DFT results

Calculations on the reaction Ru(tmm)(CO)3 → RuC7H6O3* (in which the surface's O-H bond parts; Ru(tmm)(CO)3 = tricarbonyl(trimethylenemethane)ruthenium) at a full inhibitor layer of (dimethylamino)trimethylsilane (bound by SiMe3(NMe2) + H* → SiC3H9* + C2H7N; 3.1 per nm²) on HfO<sub>2</sub>(-111) (monoclinic, hydroxylated, terminal OH 2.3/nm², bridging OH 2.3/nm²) (1.31 nm² cell, gas at 10 Pa) with transition-state theory on HSE06-D3(BJ)//r2SCAN+rVV10 (remark: not checked against measurements; a higher saddle may lie on the way; other bonds change too; the product can fall back, so it assumes a further step that takes 1 s; with estimated vibrations) yield a log10 of net reaction events per site per second at 150 °C, disregarding competing reactions of -48.3, a log10 of net reaction events per site per second at 250 °C, disregarding competing reactions of -42.0 and a log10 of net reaction events per site per second at 350 °C, disregarding competing reactions of -37.7.